r²SCAN ΔSCF on r²SCAN+rVV10 geometries gives a C atom (in C2H3O2; bonded to 2 O and C) of reacted acetic acid (split into C2H3O2 (on Si) and H (on N)) on clean (10-10) surface of β-Si3N4 (coverage 0.76 per nm²) (remark: not checked against measurements; other products may be lower; less sure, as electrons probably drifted into a level that the hole pulls down) a core-level C 1s binding-energy shift (relative to C bonded to 2 O and C in gaseous AcOH) of -0.59 eV and a final-state (screening) part of the C 1s shift (relative to C bonded to 2 O and C in gaseous AcOH) of -3.97 eV.
BEEF-vdW on rev-vdW-DF2 geometries gives an ordered monolayer of the carboxylic acid C11H5F17O2 (R-COOH → RCOO* + ½ H2, R = 1H,1H,2H,2H-perfluorodecyl) on bare Ir(111) substrate (2.24 molecules per nm², 1 per cell) (remark: this kind of calculation missed its lab check; such changes were mostly too negative) a change in work function on coating of -0.91 eV.
LAK on r²SCAN geometries predicts that AlN:O (P6₃mc) with [O] = 6.7×10²⁰ cm⁻³ (1.39% of N sites) (periodic array of neutral dopants, at the undoped r2SCAN lattice, no spin-orbit coupling) (remark: the same calculation in HSE06 missed its lab check) has an optical effective mass along c (undoped host with as many electrons in rigid bands) of 0.443 m_e and an optical effective mass perpendicular to c (undoped host with as many electrons in rigid bands) of 0.462 m_e.
r²SCAN+rVV10 predicts that the reaction O-H* + Zr(OMe)4 → O-Zr(OMe)3* + MeOH (first ligand exchange) on hydroxylated α-Al2O3(0001) surface bearing 15.3 bridging OH per nm² (1.37 nm² cell) (remark: charges from the smooth valence density) has a Bader charge of the reacting H atom at the transition state of 0.66 e and a Bader charge of the reacting Zr atom at the transition state of 2.66 e.
r²SCAN+rVV10 predicts that a gain peak (mostly the symmetric C-H stretch of CH3 bonded to C) in the infrared difference spectrum (after less before, reacting groups only, field normal to the surface, 20 cm-1 line width) of the step Pt(MeCp)Me3 → Pt(MeCp)Me2* + Me* on adsorbate-free Mo(110) (1.1 nm² cell) (remark: such values missed their lab check in r2SCAN+rVV10; other bonds also changed, which the equation doesn't show; the product may have lower forms) has a harmonic wavenumber of 2968 cm-1.
PBEsol gives interstitial F at the metastable form of the coincidence interface of Si-terminated NiSi2(111) with N-terminated TiN(111) (one solute atom per 0.88 nm², matched at 7:12 surface cells, rotated by 10.9°, TiN strained by -2.8% and -2.8%) (remark: the same calculation in r2SCAN missed its lab check; an idealized interface, with no sites tried inside the TiN; the clean interface may be only metastable; the fracture surfaces are metastable; the conductor would break within itself first) a Rice-Wang change in the work of separation per solute atom (negative if embrittling) (solute on the TiN fracture surface) of -1.22 eV.
r²SCAN with a full core hole predicts that an O atom (neighbours Ga at 1.95 Å (which has 4 O), In at 2.15 Å (5 O), In at 2.16 Å (5 O), In at 2.62 Å (6 O)) in InGaZnO4 (amorphous, low density, 4.75 g/cm³) (defect-free, quenched sample 5, 1 eV broadening, energy scale calibrated to ZnO's measured peak) (remark: such values missed their lab check; a learned potential made the glass) has an onset of the O K-edge absorption (where the cross-section reaches 0.25 Mb) of 532.00 eV, a centroid of the O K-edge absorption (over 528 to 548 eV) of 538.34 eV, a peak energy of the O K-edge absorption (1st of 2 peaks) of 533.5 eV and a peak energy of the O K-edge absorption (2nd of 2 peaks) of 539.2 eV.
HSE06 predicts that a Sn-for-Se substitution in cubic ordered ZnSe0.25S0.75 [P-43m] (an ordered alloy, with the pure elements as reservoirs) (remark: not checked against measurements) has a formation energy with Fermi level at valence band top (charge -2) of 9.63 eV.